AM05 run on Ge3SSeTe (P3m1), (11-20) surface plane, 7.9 Å thick (remark: doubtful: it includes the strain energy of another functional's geometry) finished: specific surface energy = 0.23 J m⁻²
GGA-PBEsol run on rhombohedral Al4C3 (R-3m) (remark: doubtful: it includes the strain energy of another functional's geometry) finished: E_form = -0.11 eV atom⁻¹ [experimental value: formation enthalpy = -209 kJ/mol, or -0.309 eV/atom (298 K)]
PBE+D3(BJ) run on Sn2HfS4Se2 (Cm), ultrathin sheet, number of layers: 2 finished: nearest-neighbor distance averaged over all atoms = 2.594 Å, thickness excluding van der Waals radii = 9.136 Å, mean interlayer d-spacing = 5.964 Å
GGA-PBE run on Nb2TaCN2 (Immm), (010) surface plane, 4.4 Å thick finished: work function φ = 3.24 eV